| formula | space group | system | functional | (+/-) thermodynamic transition level above the valence band edge [eV] | (+/-) thermodynamic transition level below the conduction band edge [eV] |
|---|---|---|---|---|---|
| BaSr2F6 (barium strontium fluoride) | I4/mmm, No. 139 | H_i defect | r²SCAN with HSE06 band edges | 5.40 | 3.27 |